Computed values

According to PBEsol, Ca3N (P-3m1) has a 300 K nanowire resistivity for a square cross section 8 nm on a side of 18.7 micro-ohm cm.

According to PBEsol, WNiPt (Imm2) has a 300 K nanowire resistivity for a square cross section 8 nm on a side of 15.3 micro-ohm cm.

According to PBEsol, MgPd2Zn (P4/mmm) has a 300 K nanowire resistivity for a square cross section 8 nm on a side of 11.7 micro-ohm cm.

At the PBEsol level, ZnTi3N2 (P-3m1) shows a 300 K nanowire resistivity for a square cross section 8 nm on a side of 57.5 micro-ohm cm and an electron–phonon resistivity ρ_e-ph at 300 K times mass density of 206.0 μΩ cm g/cm³.

At the PBEsol level, Zr3Re2In (P4/mmm) shows a 300 K nanowire resistivity for a square cross section 8 nm on a side of 37.5 micro-ohm cm.

According to PBEsol, LaAlSiH (P3m1) has a 300 K nanowire resistivity for a square cross section 8 nm on a side of 38.8 micro-ohm cm.

At the PBEsol level, AuCu3-type ThIn3 shows a 300 K nanowire resistivity for a square cross section 8 nm on a side of 21.0 micro-ohm cm.

At the PBEsol level, NaRh2AgBi2 (P-3m1) shows a 300 K nanowire resistivity for a square cross section 8 nm on a side of 27.3 micro-ohm cm.

At the PBEsol level, RaSi (Cmcm) shows a 300 K nanowire resistivity for a square cross section 8 nm on a side of 34.5 micro-ohm cm.

According to PBEsol, LiTc3Pd2 (P-6m2) has a 300 K nanowire resistivity for a square cross section 8 nm on a side of 23.2 micro-ohm cm.

According to PBEsol, BaFe2Al6Si3 (P6/mmm) has a 300 K nanowire resistivity for a square cross section 8 nm on a side of 61.3 micro-ohm cm.

At the PBEsol level, Th3OsIr2Sn3 (P-62m) shows a 300 K nanowire resistivity for a square cross section 8 nm on a side of 55.4 micro-ohm cm.

According to PBEsol, SrPdAs (P6_3/mmc) has a 300 K nanowire resistivity for a square cross section 8 nm on a side of 33.5 micro-ohm cm.

According to PBEsol, Li6SiAs (P4/mmm) has a 300 K nanowire resistivity for a square cross section 8 nm on a side of 28.6 micro-ohm cm.

At the PBEsol level, Pt5CdP (P4/mmm) shows a 300 K nanowire resistivity for a square cross section 8 nm on a side of 31.0 micro-ohm cm.

At the PBEsol level, RuGa2 (I4/mmm) shows a 300 K nanowire resistivity for a square cross section 8 nm on a side of 79.7 micro-ohm cm.

At the PBEsol level, Ca2MgPd2 (Immm) shows a 300 K nanowire resistivity for a square cross section 8 nm on a side of 17.2 micro-ohm cm.

According to PBEsol, LuYSb2 (P4/mmm) has a 300 K nanowire resistivity for a square cross section 8 nm on a side of 54.7 micro-ohm cm.

At the PBEsol level, BaCuZnAs2 (I-4m2) shows a 300 K nanowire resistivity for a square cross section 8 nm on a side of 64.7 micro-ohm cm.

At the PBEsol level, Ni5InP (P4/mmm) shows a 300 K nanowire resistivity for a square cross section 8 nm on a side of 30.2 micro-ohm cm.

At the PBEsol level, NaAu4Zn2 (I4/mmm) shows a 300 K nanowire resistivity for a square cross section 8 nm on a side of 21.3 micro-ohm cm.

At the PBEsol level, Li2CuAl (F-43m) shows a 300 K nanowire resistivity for a square cross section 8 nm on a side of 15.7 micro-ohm cm and an electron–phonon resistivity ρ_e-ph at 300 K times mass density of 19.8 μΩ cm g/cm³.

According to PBEsol, B1 ScS has a 300 K nanowire resistivity for a square cross section 8 nm on a side of 31.9 micro-ohm cm.

At the PBEsol level, SrInSn (P6_3mc) shows a 300 K nanowire resistivity for a square cross section 8 nm on a side of 54.8 micro-ohm cm.

At the PBEsol level, LiSn (I213) shows a 300 K nanowire resistivity for a square cross section 8 nm on a side of 28.5 micro-ohm cm.

According to PBEsol, LiPd5Se (P4/mmm) has a 300 K nanowire resistivity for a square cross section 8 nm on a side of 24.3 micro-ohm cm.

According to PBEsol, δ-YH2 has a 300 K nanowire resistivity for a square cross section 8 nm on a side of 23.2 micro-ohm cm and an electron–phonon resistivity ρ_e-ph at 300 K times mass density of 55.1 μΩ cm g/cm³.

According to PBEsol, CoPdAs (P4/nmm) has a 300 K nanowire resistivity for a square cross section 8 nm on a side of 57.3 micro-ohm cm.

According to PBEsol, TaBeB (P-6m2) has a 300 K nanowire resistivity for a square cross section 8 nm on a side of 71.9 micro-ohm cm.

At the PBEsol level, Be2ZnP2 (P-3m1) shows a 300 K nanowire resistivity for a square cross section 8 nm on a side of 69.0 micro-ohm cm.

According to PBEsol, ScPtZn (Cmcm) has a 300 K nanowire resistivity for a square cross section 8 nm on a side of 18.5 micro-ohm cm.

According to PBEsol, Zr3CS2 (R-3m) has a 300 K nanowire resistivity for a square cross section 8 nm on a side of 39.9 micro-ohm cm.